First-principles data

crystal & case & functional & remark & lattice thermal conductivity κ_L at 300 K in the mass-only approximation for defect scattering [W/(m K)] \\
\hline
4H-SiC & W(C), 4H polytype, hexagonal (h) C site, charge +2, W relaxed off the site, like an interstitial beside a vacancy, no free-carrier scattering, 1e20 defects/cm³, averaged over directions & r2SCAN + T-matrix and Boltzmann transport & this method missed its lab check on dopants that give free carriers & 134 \\